When SrCa3Cu4 [P3m1] (+1% uniaxial strain along [1-100]) is calculated with PBEsol, the N(E) within ~0.2 eV of EF is 0.542 states/eV per atom, the strain energy is 0.503 meV/atom and the uniaxial stress (tension positive) is 0.559 GPa.
When SSc3 [Cmcm] (uniaxial strain ∥ [010]: -3%) is calculated with r2SCAN-L, the N(E) within ~0.2 eV of EF is 1.011 states/eV per atom.
We ran TASK on C4MoTi3 [I4/mmm] and found that its N(E) within ~0.2 eV of EF is 0.276 states/eV per atom.
When InPd2Zn [Fm-3m] is calculated with PBEsol, the N(E) within ~0.2 eV of EF is 0.368 states/eV per atom, the mean Fermi speed is 9.653 10⁵ m/s, the polycrystalline shear modulus in the Voigt-Reuss-Hill approximation is 22.26 GPa, the VRH-averaged elastic modulus E is 63.66 GPa, the C11 is 154.9 GPa and the C12 is 149.9 GPa.
We ran rev-vdW-DF2 on Ta2HfS4Te2 [P3m1] and found that its N(E) within ~0.2 eV of EF is 0.848 states/eV per atom.
We ran MS-B86bl on FeNaP2Ru [I-4m2] and found that its N(E) within ~0.2 eV of EF is 0.621 states/eV per atom.
We ran r2SCAN on Co3Mo2 [R-3m] (in the Fe2Co3 lattice) and found that its N(E) within ~0.2 eV of EF is 0.836 states/eV per atom, its spin polarization near EF is -11.09 % and its largest local magnetic moment (spin contribution) is 1.657 Bohr magnetons.
We ran HSE06 on AuCo3Sn6 [R-3m] and found that its N(E) within ~0.2 eV of EF is 0.352 states/eV per atom.
We ran r2SCAN on CoPd2Ni2 [I4mm] and found that its N(E) within ~0.2 eV of EF is 1.153 states/eV per atom, its spin polarization near EF is -74.02 % and its largest local magnetic moment (spin contribution) is 2.075 Bohr magnetons.
We ran rMS-RPBEl on Mg2Ga6N [Fm-3m] (remark: doubtful) and found that its N(E) within ~0.2 eV of EF is 0.334 states/eV per atom.
When CdPt6Ti [P4/mmm] is calculated with rMS-RPBEl, the N(E) within ~0.2 eV of EF is 0.692 states/eV per atom.
When IrPt5 [C2/m] (at a pressure of 8 GPa) is calculated with PBEsol, the N(E) within ~0.2 eV of EF is 1.499 states/eV per atom.
We ran LDA on BaFSbTe2 [P4/mmm] and found that its N(E) within ~0.2 eV of EF is 0.047 states/eV per atom.
When As4ReRh3 [Pm] is calculated with PBEsol, the N(E) within ~0.2 eV of EF is 0.546 states/eV per atom, the polycrystalline shear modulus in the Voigt-Reuss-Hill approximation is 64.31 GPa, the VRH-averaged elastic modulus E is 173.1 GPa, the ν_VRH is 0.346, the polycrystalline longitudinal sound velocity is 5.042 km s⁻¹ and the transverse sound velocity vt of the polycrystalline aggregate is 2.448 km s⁻¹.
When Au2Ti3V [Cm] is calculated with PBEsol, the N(E) within ~0.2 eV of EF is 0.928 states/eV per atom.
We ran AM05+SOC on Fe3Si2 [R-3m] (-2.25% (0001) biaxial strain) and found that its N(E) within ~0.2 eV of EF is 0.719 states/eV per atom, its largest local magnetic moment (spin contribution) is 1.560 Bohr magnetons and its maximum magnitude of the site-projected orbital moment is 0.046 Bohr magnetons.
When Mg2CdGeS4 [Cm] (+1% biaxial strain in the (001) plane) is calculated with rev-vdW-DF2, the N(E) within ~0.2 eV of EF is 0.019 states/eV per atom, the strain energy is 1.565 meV/atom and the mean biaxial stress (tension positive) is 1.438 GPa.
We ran r2SCAN+SOC on Cu2PbSb2Sr [P-3m1] and found that its N(E) within ~0.2 eV of EF is 0.180 states/eV per atom.
When STe5Ti3 [P3m1] (in the Hf3STe5 lattice) is calculated with v2-sregTM, the N(E) within ~0.2 eV of EF is 0.498 states/eV per atom.
When Zr3AlN [Cmcm] (+1.5% uniaxial strain along [001]) is calculated with HSEsol, the N(E) within ~0.2 eV of EF is 0.374 states/eV per atom, the strain energy is 2.761 meV/atom and the uniaxial stress (tension positive) is 3.362 GPa.
When C40 Si2V (uniaxial strain ∥ [0001]: -2%) is calculated with TPSS, the N(E) within ~0.2 eV of EF is 0.534 states/eV per atom.
We ran PBEsol on Cu5W [Amm2] (-4.5% (100) biaxial strain) and found that its N(E) within ~0.2 eV of EF is 0.516 states/eV per atom, its strain energy is 67.83 meV/atom and its mean biaxial stress (tension positive) is -21.76 GPa.
When HgPb2S3 [I4/mmm] is calculated with r2SCAN, the N(E) within ~0.2 eV of EF is 0.068 states/eV per atom.
We ran rSCAN on VNi [P4/mmm] and found that its N(E) within ~0.2 eV of EF is 0.896 states/eV per atom and its mean Fermi speed is 3.750 10⁵ m/s.